AlAs0.4375P0.5625–AlAs0.3125P0.6875 heterointerface on GaAs(001) by HSE06 with spin–orbit coupling => ΔE_c (AlAs0.3125P0.6875 relative to AlAs0.4375P0.5625) -0.054 eV, ΔE_v (AlAs0.4375P0.5625 relative to AlAs0.3125P0.6875) 0.033 eV, calculated energy gap of AlAs0.4375P0.5625 1.902 eV, calculated energy gap of AlAs0.3125P0.6875 1.880 eV
In0.25Ga0.75As0.4375P0.5625/AlAs0.9375P0.0625 on GaAs(001) by HSE06 with spin–orbit coupling => ΔE_c (AlAs0.9375P0.0625 relative to In0.25Ga0.75As0.4375P0.5625) 0.016 eV, ΔE_v (In0.25Ga0.75As0.4375P0.5625 relative to AlAs0.9375P0.0625) 0.372 eV, calculated energy gap of In0.25Ga0.75As0.4375P0.5625 1.598 eV, calculated energy gap of AlAs0.9375P0.0625 1.987 eV
Cr (110)–LiF (001) interface by r2SCAN+rVV10 (remark: this method failed a lab check: a work of adhesion's change between two substrates) => work of separation 0.34 J m-2, min(W_sep, 2γ_metal) 0.34 J m-2, Young's contact angle 153 degrees
amorphous Si0.6Ti0.4O2 on 4H-SiC by r2SCAN with hybrid band edges (remark: a learned potential made the glass; this method failed a lab check: barrier for electrons) => electron injection barrier 1.088 eV
Zn0.0625Mg0.9375Se0.5Te0.5–CdSe heterointerface on GaSb(001) by HSE06 with spin–orbit coupling => ΔE_c (CdSe relative to Zn0.0625Mg0.9375Se0.5Te0.5) -1.398 eV, ΔE_v (Zn0.0625Mg0.9375Se0.5Te0.5 relative to CdSe) -0.044 eV, calculated energy gap of Zn0.0625Mg0.9375Se0.5Te0.5 2.830 eV, calculated energy gap of CdSe 1.388 eV
R-3c Cr2O3 (0001)/P63/mmc MnTe (0001) interface by r2SCAN+rVV10 => work of separation 0.44 J m-2, shortest interatomic distance across the interface 2.79 Å, interface dipole barrier -0.71 eV
Pm-3m TmMg(110) on C2221 BaNb2O6(010) by r2SCAN+rVV10 with HSE06 band edges (remark: this method failed a lab check: a barrier's change between two metals on one substrate; 4f levels left out) => n-type SBH 0.27 eV, p-type SBH 4.07 eV
interface between largely disordered LuTa and amorphous HfO2, with 2 interfacial O atoms per nm² by r²SCAN (remark: a learned potential made the glass; this method failed its lab check) => effective work function (EWF) 3.559 eV